First-principles data

[r²SCAN+U, harmonic] monoclinic Mg2Ni3O8 [C2/m, #12]: centroid of the r2SCAN+U phonon DOS = 443 1/cm, E_ZPE (r²SCAN+U) = 82.3 meV atom⁻¹, maximum phonon frequency ω_max calculated with r²SCAN+U = 741 1/cm, harmonic CV per unit volume at 298 K from r2SCAN with a Hubbard U correction = 2.94 MJ/(m³·K)
[r²SCAN+U, harmonic] Cd3MnO4 [Pmn21]: centroid of the r2SCAN+U phonon DOS = 262 1/cm, E_ZPE (r²SCAN+U) = 48.7 meV atom⁻¹, maximum phonon frequency ω_max calculated with r²SCAN+U = 498 1/cm, r2SCAN+U rms vibrational amplitude of O per Cartesian direction at 0 K = 0.0595 Å, ⟨F⟩_O (r2SCAN+U) = 150 N/m, r2SCAN+U rms vibrational amplitude of O per Cartesian direction at 298 K = 0.110 Å